First-principles data

formula & symmetry & method & calculated Eg [eV] \\
\hline
K2NiF4-type dicalcium germanate & I4/mmm, no. 139 & DFT-HSE06 & 5.18 \\